Simulation summary

gas-phase reaction AlMe2(SMe) → AlMe2 + SMe
functional: PBE0-D3(BJ)
Al-S distance to the leaving ligand in the reactant: 2.186 Å
total Wiberg-Mayer bond order to the leaving ligand: 1.07
relaxed force constant of the bond that breaks: 214 N/m
Bader charge on the leaving ligand in the reactant: -0.78 e
electronic dissociation energy to unrelaxed fragments: 387 kJ/mol

NiSi(010) without adsorbates, in the Pnma convention that takes b as the shortest axis, MoCl5 adsorbed, surface cell area 1.13 nm²
functional: transition-state theory on optB88-vdW//r2SCAN+rVV10
remark: not checked against measurements; the slab has a lower form
Arrhenius activation energy of molecular desorption (250 °C): 3.74 eV
log10 of the rate constant of molecular desorption in s⁻¹ (150 °C): -25.6
log10 of the rate constant of molecular desorption in s⁻¹ (250 °C): -17.1
log10 of the rate constant of molecular desorption in s⁻¹ (350 °C): -11.3
log10 of the rate constant of molecular desorption in s⁻¹ (450 °C): -7.2